First-principles data

Na<sub>2</sub>CaP<sub>2</sub>O<sub>7</sub> [P-1], substitutional Si on the P site (Si<sub>P</sub>) (site 2 of 2), 1 in 8
functional: r2SCAN+D3(BJ)-ATM
net spin moment of the cell: 1 μB
largest spin moment on one atom: 0.442 μB

KGdPdO3 [C2/m], neutral Pd interstitial, 36-atom cell
functional: r2SCAN
net spin moment of the cell: 42 μB
largest spin moment on one atom: 6.746 μB

HfFeZn<sub>4</sub> [F-43m], substitutional Ta on the Hf site (Ta<sub>Hf</sub>), 1 in 4
functional: PBEsol
remark: doubtful
net spin moment of the cell: 0.248 μB
largest spin moment on one atom: 0.081 μB

orthorhombic BeSiN2 [Pna21], Re substituting for Si, 1 in 8
functional: r2SCAN
net spin moment of the cell: 1 μB

ordered In<sub>0.5</sub>Al<sub>0.5</sub>As<sub>0.5</sub>Sb<sub>0.5</sub> [P3m1], substitutional Mg on the In site (Mg<sub>In</sub>) (next to 1 As and 3 Sb), 1 in 8
functional: PBEsol
remark: doubtful: the moment doesn't fit the electron count, so bands are partly filled on this k-mesh
net spin moment of the cell: 0.545 μB
largest spin moment on one atom: 0.061 μB

IrS<sub>2</sub>O<sub>8</sub> [C2/m], substitutional F on the O site (F<sub>O</sub>) (site 1 of 3), 1 in 24
functional: r2SCAN+D3(BJ)
net spin moment of the cell: 2 μB
largest spin moment on one atom: 0.421 μB

NaTlO<sub>2</sub> [P6<sub>3</sub>/mmc], neutral Na vacancy (V<sub>Na</sub>), 32-atom cell
functional: PBEsol
net spin moment of the cell: 1 μB
largest spin moment on one atom: 0.093 μB

ordered In<sub>0.875</sub>Ga<sub>0.125</sub>P<sub>0.125</sub>As<sub>0.875</sub> [P1], neutral In vacancy (V<sub>In</sub>) (site 3 of 7), 32-atom cell
functional: r2SCAN
remark: doubtful
net spin moment of the cell: 0.929 μB

stannite Cu<sub>2</sub>ZnSnS<sub>4</sub>, substitutional Co on the Cu site (Co<sub>Cu</sub>), 1 in 8
functional: PBEsol
net spin moment of the cell: 2.073 μB
largest spin moment on one atom: 1.689 μB

SrTiF6 [Fm-3m], Bi substituting for Ti, 1 in 4
functional: vdW-DF-C09
net spin moment of the cell: 1 μB
largest spin moment on one atom: 0.196 μB

Sn<sub>3</sub>S<sub>4</sub>Se<sub>2</sub>, neutral Se vacancy (V<sub>Se</sub>) in a sheet, 36-atom cell
functional: LDA
remark: doubtful
net spin moment of the cell: 0.298 μB
largest spin moment on one atom: 0.031 μB

BaLa<sub>2</sub>S<sub>4</sub> [Cmcm], neutral F interstitial (F<sub>i</sub>), 28-atom cell
functional: WC
remark: doubtful
net spin moment of the cell: 0.005 μB
largest spin moment on one atom: 0.001 μB

Mg<sub>3</sub>MoO<sub>6</sub> [R-3], neutral native Mg interstitial (Mg<sub>i</sub>), 40-atom cell
functional: r2SCAN
net spin moment of the cell: 2 μB

FrSrF<sub>3</sub> [Pm-3m], neutral Sr vacancy (V<sub>Sr</sub>), 35-atom cell
functional: PBEsol
net spin moment of the cell: 2 μB
largest spin moment on one atom: 0.207 μB

Zn3SSe2 [I-4m2], As substituting for Se, 1 in 10
functional: WC
remark: doubtful: the moment doesn't fit the electron count, so bands are partly filled on this k-mesh
net spin moment of the cell: 0.843 μB
largest spin moment on one atom: 0.132 μB

Sc6InAlN8 [P-42m], neutral Sc vacancy (site 2 of 3), 32-atom cell
functional: vdW-DF-cx
remark: doubtful: the moment doesn't fit the electron count, so bands are partly filled on this k-mesh
net spin moment of the cell: 0.778 μB
largest spin moment on one atom: 0.145 μB